Simulation summary

SnZrO4 in P2/c by AFQMC on cohesion (against r2SCAN) -> AFQMC correction to E_coh 0.09 eV atom⁻¹
chalcopyrite BeSnAs2 in I-42d by AFQMC on cohesion (against r2SCAN+rVV10) -> AFQMC correction to E_coh -0.14 eV atom⁻¹
Te (tellurium) in P3_121 by AFQMC on cohesion (against r2SCAN) -> AFQMC correction to E_coh 0.11 eV atom⁻¹
Y2O2Se (yttrium oxyselenide) in P-3m1 by AFQMC on cohesion (against r2SCAN) -> AFQMC correction to E_coh 0.11 eV atom⁻¹
CaCs2Br4 in I4/mmm by AFQMC on cohesion (against r2SCAN+rVV10) -> AFQMC correction to E_coh -0.08 eV atom⁻¹